Computed values

[DFT-PBEsol] w-BN (P63mc), +0.5% uniaxial strain along [0001]: lowest q = 0 optical phonon frequency ν_opt (minus sign if imaginary) = 468.0 1/cm, ⟨ε∞⟩ = 4.642; vs measured: unstrained BN (zincblende, F-43m): electronic permittivity = 4.5
[DFT-PBE] fluorite ZrO2: calculated density = 6.104 g/cm3, mean nearest-neighbour distance = 2.216 Å, lattice parameter a = 5.118 Å, minimum Zr–neighbor distance d_min = 2.216 Å; vs measured: density = 5.89 g/cm³ (cubic, single crystal), a = 5.08 Å (fluorite)
[DFT-PBE] BaTaO3 (Pm-3m), -1.5% biaxial strain in the (111) plane: cell volume per atom = 13.8 A^3/atom
[DFT-PBE] In2ClBr (P4/mmm) (remark: doubtful): ⟨ε∞⟩ = 6.955, orientationally averaged refractive index in the long-wavelength limit = 2.637